First-principles data

HSE06 run on Ra₂Na₃AgSi₂S₈ [P2] finished: reflectance at 589 nm = 14.71 %, refractive index at 589 nm = 2.244, extinction coefficient at 589 nm = 0.000, refractive index at 193 nm = 2.666, extinction coefficient at 193 nm = 1.541
LAK run on AsP5, neutral P-on-As antisite in a sheet, 30-atom cell, As-rich (remark: doubtful: it includes the strain energy of another functional's geometry) finished: formation energy = -0.33 eV
PBEsol run on Fe₃Pt₂Ni(110) surface [P4/mmm], 7.5 Å film finished: density of states within about 0.2 eV of the Fermi level = 1.049 states/eV per atom, spin polarisation near the Fermi level = -57.73 %, largest spin moment on one atom = 3.110 μB
vdW-DF3-opt2 run on Au₅Cu₃ [Cmmm], Cd_Au defect (site 1 of 3), 1 in 20 finished: density of states within about 0.4 eV of the Fermi level = 0.291 states/eV per atom
HISS+SOC run on cadmium metastannate(112̄0) surface [R3c], 8.3 Å film finished: electron affinity = 4.99 eV
PBEsol run on Cs3Rb2AuSb2 [R-3m] finished: bulk modulus = 15 GPa
DD-r2SCANH run on Mg3Cd3Zn2O8 [Amm2], neutral Zn-on-Mg antisite (site 2 of 3), 32-atom cell finished: theoretical widest gap near the Fermi level = 2.864 eV, theoretical gap between filled and empty levels = 2.864 eV
HSE06 run on Ca₂PdH₄ [I4/mmm] finished: theoretical widest gap near the Fermi level = 0.624 eV, theoretical gap between filled and empty levels = 0.624 eV
LDA run on HfPtSe₂Te₂ [Cm] (remark: doubtful: it includes the strain energy of another functional's geometry) finished: formation energy = -0.69 eV per atom
MGGAC run on α-cristobalite germanium(IV) oxide [P4₁2₁2], Na_Ge defect, 1 in 8 finished: net spin moment of the cell = 1.001 μB, largest spin moment on one atom = 0.450 μB
HSE06 run on TiHf₂NbO₈ [P1] finished: density of states within about 0.4 eV of the Fermi level = 0.063 states/eV per atom, spin polarisation near the Fermi level = 76.84 %, largest spin moment on one atom = 0.677 μB
HISS run on RhPd₄Zn₅(101) surface [P4/mmm], 5.9 Å film (remark: doubtful) finished: work function = 4.23 eV
WC run on Cu₅Sn(100) surface [Cmmm], 7.6 Å film finished: density of states within about 0.2 eV of the Fermi level = 0.300 states/eV per atom
r2SCAN run on IrCo(001) surface [I4₁/amd], 3.7 Å film (remark: doubtful) finished: work function = 4.97 eV
r2SCAN run on SrCaGe [P4/nmm] finished: theoretical band gap = 0.68 eV
SevenNet-0 (machine-learned potential) run on Nb₅Pt [P1̄] finished: shear modulus (Hill average) = 12.50 GPa, Young's modulus (Hill average) = 36.68 GPa, Poisson's ratio (Hill average) = 0.468, longitudinal speed of sound in a polycrystal = 4.481 km/s, transverse speed of sound in a polycrystal = 1.105 km/s, elastic Debye temperature = 143.8 K